DFT results

[r2SCAN+SOC] δ-Y2S3 (P21/m), holes: thermopower S with 1e+18 carriers/cm³ at 900 K = 644 μV K⁻¹, thermopower S with 1e+19 carriers/cm³ at 900 K = 446 μV K⁻¹, thermopower S with 1e+20 carriers/cm³ at 900 K = 254 μV K⁻¹, thermopower S with 1e+21 carriers/cm³ at 900 K = 100 μV K⁻¹
[HSE06+SOC] C10H8AgClN2 (C2/c), holes in the valence band: thermopower S with 1e+18 carriers/cm³ at 300 K = 707 μV K⁻¹, thermopower S with 1e+19 carriers/cm³ at 300 K = 509 μV K⁻¹, thermopower S with 1e+20 carriers/cm³ at 300 K = 310 μV K⁻¹, thermopower S with 1e+21 carriers/cm³ at 300 K = 108 μV K⁻¹